First-principles data

crystal & symmetry & system & functional & remark & result \\
\hline
4H-silicon carbide & - & Si self-interstitial, net magnetization 1 μB (q = +1), 0 μB (q = 0) & HSE06 hybrid DFT & a lower state was found; one charge is never the lowest (negative U); from an extrapolated curve; such barriers missed their lab check, and real ones can be far lower & hole capture barrier E$_{b}$ (classical, CCD, initial charge state q = 0) 1.39 eV \\
beta-silicon nitride & - & interstitial Ir, net magnetization 0 μB (q = +3), 1 μB (q = +2) & HISS & the carrier changes its orbital on the way; such barriers missed their lab check, and real ones can be far lower & hole capture barrier E$_{b}$ (classical, CCD, initial charge state q = +2) 0.03 eV; ΔE$_{b}$ for h⁺ capture (Marcus), initial charge state +2 0.03 eV \\
diamond cubic silicon & Fd$\bar{3}$m, #227 & Zn substitutional paired with a C substitutional, net magnetization 2 μB (q = 0), 1 μB (q = -1) & DD-r2SCAN & the spin is unsure; from an extrapolated curve; such barriers missed their lab check, and real ones can be far lower & classical barrier to electron trapping by the defect in charge state 0, from configuration-coordinate curves 0.61 eV; hole capture barrier E$_{b}$ (classical, CCD, initial charge state q = -1) 0.13 eV \\
hexagonal gallium nitride & - & N vacancy defect paired with Sc substituting for Ga, net magnetization 1 μB (q = +2), 0 μB (q = +1) & HISS & such barriers missed their lab check, and real ones can be far lower & classical barrier to electron trapping by the defect in charge state +2, from configuration-coordinate curves 1.51 eV; Marcus electron-capture barrier, q = +2 1.42 eV; hole capture barrier E$_{b}$ (classical, CCD, initial charge state q = +1) 0.00 eV; ΔE$_{b}$ for h⁺ capture (Marcus), initial charge state +1 0.00 eV \\
monoclinic hafnium oxide & P2$_{1}$/c, #14 & Os substituting for Hf, net magnetization 2 μB (q = +2), 3 μB (q = +1) & r2SCAN meta-GGA & a lower electronic state was found; the carrier changes its orbital on the way; from an extrapolated curve; such barriers missed their lab check, and real ones can be far lower & classical barrier to electron trapping by the defect in charge state +2, from configuration-coordinate curves 1.39 eV \\
β-gallium oxide & C2/m, #12 & Li substituting for Ga, at the Ga site with 4 O neighbors (average distance 1.84 Å), spin moment 2 μB in the 0 charge state and 1 μB in the -1 charge state & HISS & the host also self-traps holes; from an extrapolated curve; such barriers missed their lab check, and real ones can be far lower & hole capture barrier E$_{b}$ (classical, CCD, initial charge state q = -1) 0.08 eV \\
hexagonal lanthanum oxide & P$\bar{3}$m1, #164 & Zn substituting for La, net magnetization 2 μB (q = +1), 1 μB (q = 0) & HSE06 hybrid DFT & the same atoms are lower as another defect; from an extrapolated curve; such barriers missed their lab check, and real ones can be far lower & classical barrier to electron trapping by the defect in charge state +1, from configuration-coordinate curves 2.48 eV \\
wurtzite zinc oxide & P6$_{3}$mc, #186 & N substituting for O, net magnetization 2 μB (q = +1), 1 μB (q = 0) & HSE06 hybrid DFT & one charge is never the lowest (negative U); from an extrapolated curve; such barriers missed their lab check, and real ones can be far lower & classical barrier to electron trapping by the defect in charge state +1, from configuration-coordinate curves 0.41 eV \\
InGaZnO4 & P2/m & Al on Zn's site next to a vacancy of O, with its cations ordered, on the O site with 3 In + 1 Zn neighbours at a mean 2.12 Å, net spin 1 μB at charge +2 and 0 μB at charge +1, in a metastable form at charge +1 & DD-r2SCAN & one charge is never the lowest (negative U); the pair isn't bound at some charges; from an extrapolated curve; such barriers missed their lab check, and real ones can be far lower & classical barrier to electron trapping by the defect in charge state +2, from configuration-coordinate curves 0.01 eV \\
zinc blende gallium arsenide & F$\bar{4}$3m, #216 & vanadium substituting for Ga, net magnetization 2 μB (q = 0), 3 μB (q = -1) & DD-r2SCAN & from an extrapolated curve; such barriers missed their lab check, and real ones can be far lower & hole capture barrier E$_{b}$ (classical, CCD, initial charge state q = -1) 1.74 eV \\
α-quartz silica & P3$_{2}$21, #154 & O vacancy defect paired with S substituting for O, total magnetic moment 1 μB for q = +1 and 0 μB for q = 0, metastable configuration at q = 0 & r2SCAN meta-GGA & one charge is never the lowest (negative U); from an extrapolated curve; such barriers missed their lab check, and real ones can be far lower & hole capture barrier E$_{b}$ (classical, CCD, initial charge state q = 0) 1.80 eV \\
HfZrO4 & Pc & vacancy of O, on the O site with 2 Hf + 1 Zr neighbours at a mean 2.11 Å, net spin 0 μB at charge +2 and 1 μB at charge +1 & r2SCAN meta-GGA & from an extrapolated curve; such barriers missed their lab check, and real ones can be far lower & classical barrier to electron trapping by the defect in charge state +2, from configuration-coordinate curves 0.05 eV \\
cubic boron arsenide & F$\bar{4}$3m, #216 & B vacancy defect, net magnetization 3 μB (q = 0), 2 μB (q = -1) & DD-r2SCAN & the spin is unsure; from an extrapolated curve; such barriers missed their lab check, and real ones can be far lower & classical barrier to electron trapping by the defect in charge state 0, from configuration-coordinate curves 2.23 eV; hole capture barrier E$_{b}$ (classical, CCD, initial charge state q = -1) 0.49 eV \\
cubic diamond (carbon) & - & Al substitutional, net magnetization 1 μB (q = 0), 0 μB (q = -1) & HISS & from an extrapolated curve; such barriers missed their lab check, and real ones can be far lower & hole capture barrier E$_{b}$ (classical, CCD, initial charge state q = -1) 0.80 eV \\
bixbyite In2O3 & Ia-3 & interstitial O, net spin 1 μB at charge +1 and 0 μB at charge 0 & r2SCAN meta-GGA & the host also self-traps holes; from an extrapolated curve; such barriers missed their lab check, and real ones can be far lower & hole capture barrier E$_{b}$ (classical, CCD, initial charge state q = 0) 0.07 eV; ΔE$_{b}$ for h⁺ capture (Marcus), initial charge state 0 0.10 eV \\
monoclinic zirconia & - & Re substituting for Zr, total magnetic moment 2 μB for q = -1 and 1 μB for q = -2, metastable configuration at q = -2 & DD-r2SCAN & one charge is never the lowest (negative U); a lower electronic state was found; the carrier changes its orbital on the way; such barriers missed their lab check, and real ones can be far lower & classical barrier to electron trapping by the defect in charge state -1, from configuration-coordinate curves 0.07 eV \\
α-Al2O3 & R-3c & interstitial Ir, net spin 1 μB at charge 0 and 0 μB at charge -1, in a metastable form at charge 0 & HISS & one charge is never the lowest (negative U); such barriers missed their lab check, and real ones can be far lower & classical barrier to electron trapping by the defect in charge state 0, from configuration-coordinate curves 1.24 eV; Marcus electron-capture barrier, q = 0 0.41 eV; ΔE$_{b}$ for h⁺ capture (Marcus), initial charge state -1 2.39 eV \\
zircon-type hafnium silicate & - & O vacancy defect, net magnetization 0 μB (q = -2), 1 μB (q = -3) & HISS & the spin is unsure; a lower electronic state was found; such barriers missed their lab check, and real ones can be far lower & classical barrier to electron trapping by the defect in charge state -2, from configuration-coordinate curves 0.02 eV; Marcus electron-capture barrier, q = -2 0.02 eV \\